DFT results

ωB97M-V//ωB97X-D3(BJ) gives the gas-phase dissociative electron attachment e⁻ + SnMe3(NCO) → SnMe3 + NCO⁻ (remark: not checked against measurements) a thermochemical onset at 0 K of 0.70 eV. optB88-vdW//PBE0-D3(BJ) predicts that the gas-phase reaction Al(N(CH3)2)2I → AlH(N(CH3)2)I + CH3NCH2 (remark: not checked against measurements) has a reaction enthalpy at 298 K of 153.1 kJ/mol. HSE06 on r2SCAN+rVV10 geometries predicts that HfO₂ (polar orthorhombic, No. 29) doped with Al and Nb on 12.5% and 12.5% of the cation sites respectively (stress-free, one quasi-random Hf24Al4Nb4O64 cell, uniform polarization reversal with oxygen crossing the cation planes, through Pbcm) has a calculated energy band gap (at the transition state) of 4.36 eV. B2GP-PLYP-D3(BJ)//ωB97X-D3(BJ) predicts that gaseous GeBr2I (name: dibromoiodogermyl radical) (remark: not checked against measurements; probably a little low, as the bonds to iodine come out too short) has a vertical electron affinity of 2.94 eV and a vertical detachment energy (VDE) of the anion of 4.16 eV. HISS predicts that oxygen vacancy in amorphous indium–gallium–zinc oxide (In:Ga:Zn atomic ratio 2:1:1) (Fermi level at the conduction band minimum, against ½O2) (remark: a learned potential made the glass; not checked against measurements; some of its traps are shallow in r2SCAN, and may ionise in a larger cell) has a site-to-site standard deviation of the formation energy in charge state 0 of 0.43 eV. r2SCAN on HSE06 geometries gives a Hf interstitial defect in c-silicon (charge 0, spin 1, about C3v symmetry, nucleus: Si with 4 Si at 2.31 to 2.36 Å, 4.83 Å from the atom with the most spin, mean of 3 alike) (remark: the ground state is unsure; sensitive to the k-mesh) a net spin within the atom's Voronoi cell of 0.012 electrons. ωB97M-V/SMD//B3LYP-D4 with no outer waters predicts that the aqueous conversion of [InF3(H2O)4] (pentagonal bipyramidal, singlet) to [InF3(H2O)2] (trigonal bipyramidal, singlet) (balanced by liquid water) (remark: not checked against measurements) has a standard free energy change ΔG° at 25 °C of 1.8 kJ/mol. HSE06 on r2SCAN geometries gives an In atom (neighbours O at 2.04, 2.18, 2.20, 2.24, 2.31 and 2.31 Å; nearest metal Zn at 3.18 Å; 5.31 Å from the defect) at an O vacancy (charge +1; the missing O was bonded to 1 In, 1 Ga and 1 Zn; nearest metals Ga at 1.9 Å, Zn at 2.3 Å, In at 2.6 Å, Zn at 3.0 Å and In at 3.5 Å) in amorphous In-Ga-Zn-O (In:Ga:Zn = 4:2:3) (remark: a learned potential made the glass; it may ionize in a larger cell; this form is never the stable one in HSE06) a site-projected s spin magnetisation (PAW sphere) of 0.003 electrons, a spin-up minus spin-down p occupancy of the atom's PAW sphere of 0.002 electrons and a nd↑ − nd↓ in the atom's PAW sphere of 0.001 electrons. r2SCAN meta-GGA predicts that an O vacancy with one H inside, in amorphous InZnO (cation ratio In:Zn = 1:5) (mean over sites) (remark: a learned potential made the glass; not checked against measurements; in r2SCAN it would probably ionise first at some sites) has a ΔE‡ of the lowest-barrier hop from H on metal to hydroxyl, defect charge +1 of 1.26 eV. rev-vdW-DF2 predicts that the dissociation of SiI₃OCH(CH₂N(CH₃)₂)(CH₃)* into SiI₂OCH(CH₂N(CH₃)₂)(CH₃)* and I* on Ni/Si-terminated NiSi(111) (remark: this method missed its lab check; it probably has a faster way to split) has an activation barrier relative to the adsorbed reactant of 0.26 eV and an apparent activation energy relative to the gas-phase reactant of -1.54 eV. r2SCAN+rVV10 gives the etch step (*O)3Si(CH3) + HF(g) + HF(g) → (*O)3SiF + CH4(g) + HF(g) (HF replacing CH3, with a second HF as the proton's relay) on amorphous SiO2 with 4.1 Si-CH3 per nm² (at the Si that starts bonded to O at 1.61, O at 1.64, O at 1.66 and C at 1.84 Å, whose 1.84 Å bond breaks, 1.45 nm² cell) (remark: one patch of a glass that a learned potential made; one site of one small amorphous model) a vacuum-aligned HOMO level of the starting slab of -7.25 eV, a lowest unoccupied level of the slab relative to the vacuum level before reaction of -1.11 eV and a dipole change Δμ per cell along the outward surface normal (TS minus starting surface) of -0.38 e Å. r2SCAN meta-GGA gives cleavage through a sheet of interstitial H in the (10-10) plane of AlN (space group P63mc) (wurtzite structure, 3.24 H per nm² or 1 per 2 primitive cells of the plane, neutral cell, cut between atomic planes 1.79 Å apart, with Al and N outermost on both sides) (remark: not checked against measurements) a change in rigid work of separation per H atom relative to the pure crystal of -1.14 eV, a maximum traction under rigid separation of 41.4 GPa and a change in peak cohesive stress (σ_max − σ_max,pure)/σ_max,pure of -7.1 %.